First-principles data

Formula; Space group; Theory; off-diagonal share of the phonon thermal conductivity at 300 K (Hubbard-corrected r2SCAN) [%]; r2SCAN+U average phonon linewidth-to-frequency ratio at 300 K [%]
PbCu2WO6; Cmcm; Boltzmann equation in r2SCAN+U; 10; 3.1
SrW2O6; C2/m; Boltzmann equation in r2SCAN+U; 5; 2.1
T′-La2CuO4; I4/mmm; Boltzmann equation in r2SCAN+U; 4; 2.5
BaW2O6; C2/m; Boltzmann equation in r2SCAN+U; 6; 2.3